| compound | method | remark | total energy minus that of bulk wurtzite (B4, P63mc) [meV per cation] |
|---|---|---|---|
| bulk zinc blende (F-43m) ZnO | LDA on r2SCAN+rVV10 geometries | not checked against measurements | 13.2 |